We ran DFT-r2SCAN on ZrMnP in Pnma (remark: metallic, and in good metals electrons carry most of the heat) and found that its electronic thermal conductivity by Wiedemann Franz at 300 K (PBEsol) is 8.5 W/(m K), its bulk over shear modulus is 1.43, its longitudinal sound speed is 6.82 km/s, its transverse sound speed is 4.10 km/s, its mean sound speed is 4.54 km/s, its Debye temperature is 550 K and its minimum lattice thermal conductivity is 1.4 W/(m K).
We ran DFT-r2SCAN on Sc3Ni2Ga in P4/mmm (remark: metallic, and in good metals electrons carry most of the heat) and found that its electronic thermal conductivity by Wiedemann Franz at 300 K is 32 W/(m K), its bulk over shear modulus is 2.22, its longitudinal sound speed is 5.58 km/s, its transverse sound speed is 2.96 km/s, its mean sound speed is 3.31 km/s, its Debye temperature is 386 K and its minimum lattice thermal conductivity is 0.98 W/(m K).
When PtZn4 in I4/m is calculated with DFT-r2SCAN (remark: metallic, and in good metals electrons carry most of the heat), the electronic thermal conductivity by Wiedemann Franz at 300 K is 69 W/(m K), the bulk over shear modulus is 2.53, the longitudinal sound speed is 4.36 km/s, the transverse sound speed is 2.22 km/s, the mean sound speed is 2.49 km/s, the Debye temperature is 307 K and the minimum lattice thermal conductivity is 0.84 W/(m K).
When Sm2AlGe6 in C2/m is calculated with DFT-r2SCAN (remark: metallic, and in good metals electrons carry most of the heat), the electronic thermal conductivity by Wiedemann Franz at 300 K is 17 W/(m K), the bulk over shear modulus is 1.78, the longitudinal sound speed is 4.58 km/s, the transverse sound speed is 2.59 km/s, the mean sound speed is 2.89 km/s, the Debye temperature is 313 K and the minimum lattice thermal conductivity is 0.72 W/(m K).
We ran DFT-r2SCAN on Nb4SnB2P in P-6m2 (remark: metallic, and in good metals electrons carry most of the heat) and found that its electronic thermal conductivity by Wiedemann Franz at 300 K is 29 W/(m K), its bulk over shear modulus is 1.61, its longitudinal sound speed is 6.72 km/s, its transverse sound speed is 3.92 km/s, its mean sound speed is 4.35 km/s, its Debye temperature is 521 K and its minimum lattice thermal conductivity is 1.3 W/(m K).
When Fe8Pt in I4/mmm is calculated with DFT-r2SCAN (remark: metallic, and in good metals electrons carry most of the heat), the electronic thermal conductivity by Wiedemann Franz at 300 K (PBEsol) is 81 W/(m K), the bulk over shear modulus is 2.66, the longitudinal sound speed is 5.45 km/s, the transverse sound speed is 2.72 km/s, the mean sound speed is 3.06 km/s, the Debye temperature is 395 K and the minimum lattice thermal conductivity is 1.1 W/(m K).
When ErNi2Si2 in I4/mmm is calculated with DFT-r2SCAN (remark: metallic, and in good metals electrons carry most of the heat), the electronic thermal conductivity by Wiedemann Franz at 300 K is 44 W/(m K), the bulk over shear modulus is 1.95, the longitudinal sound speed is 5.71 km/s, the transverse sound speed is 3.15 km/s, the mean sound speed is 3.51 km/s, the Debye temperature is 428 K and the minimum lattice thermal conductivity is 1.1 W/(m K).
When La5BiTe4 in I4/mmm is calculated with r2SCAN+rVV10 (remark: metallic, and in good metals electrons carry most of the heat), the electronic thermal conductivity by Wiedemann Franz at 300 K (r2SCAN) is 24 W/(m K), the bulk over shear modulus is 2.18, the longitudinal sound speed is 3.73 km/s, the transverse sound speed is 1.99 km/s, the mean sound speed is 2.22 km/s, the Debye temperature is 204 K and the minimum lattice thermal conductivity is 0.41 W/(m K).